Simulation summary

Within r2SCAN, from the optical spectrum, trigonal NaLi2Cu2S3 [P-3m1] is found to have a plasma energy of the free electrons of 3.04 eV.